Simulation summary

Formula; Case; Method; Remark; Core-level Al 2p3/2 binding energy (from the vacuum level of the adsorbate-free surface, calibrated to one measured line) [eV]
hydroxylated α-Al2O3(0001) (15.3 bridging OH/nm²); "Al atom (in CH4AlO; bonded to O and C, and to 2 O of the surface) of the adsorbed product of the step O-AlMe2* + H2O → O-AlMe(OH)* + CH4 (earlier: AlMe3 monomer binds at O-H and loses Me as CH4), areal coverage of 0.73 per square nanometer"; r2SCAN ΔSCF on r2SCAN+rVV10 geometries; "its lab check passed, but had no case like this; its calibration, in a metal, may not carry over; the product may have lower forms"; 77.33